Calculated properties

At the r2SCAN+rVV10 level, SnGa2Cd3O8 (Cm) shows a conduction-band effective mass of 0.20 m0.
According to r2SCAN, ordered Hg0.125Zn0.875Se0.125Te0.875 (Pm) (-1% [001] uniaxial strain) has a conduction-band effective mass of 0.14 m0.
According to PBE, Föppl-structure LiO (-0.5% [11-20] uniaxial strain) has a conduction-band effective mass of 0.91 m0.
According to rVV10, YGa2InN4 (I-4m2) (remark: doubtful: the gap is so narrow that the bands may be inverted) has a conduction-band effective mass of 0.06 m0.
At the PBEsol level, Zn2ZrTiO6 (C2/m) (-1% biaxial strain in the (001) plane) shows a conduction-band effective mass of 1.13 m0.
At the LDA level, ordered CuIn0.5Al0.5O2 (C2/m) (-1.6% [010] uniaxial strain) shows a conduction-band effective mass of 0.53 m0.
According to GLLB-SC, ordered Ge0.5Si2.5N4 (I-4) (+2% equibiaxial strain in (110), other strain components zero) has a conduction-band effective mass of 0.48 m0.
According to r2SCAN+D3(BJ), Zn3CdMg2O6 (Cm) (-1.5% [001] uniaxial strain) has a conduction-band effective mass of 0.25 m0.
According to PBEsol, Li9P2N (R-3m) has a conduction-band effective mass of 0.37 m0.
According to LDA, alpha-GaPO4 (+2.4% equibiaxial strain in (0001), other strain components zero) has a conduction-band effective mass of 0.55 m0.
According to LDA, CuNa3O3 (P4_2/mnm) (under biaxial strain of +1.5% in the (110) plane) (remark: doubtful) has a conduction-band effective mass of 2.15 m0.
At the PBE+D3 level, In2GeSiO7 (Cm) shows a conduction-band effective mass of 0.29 m0.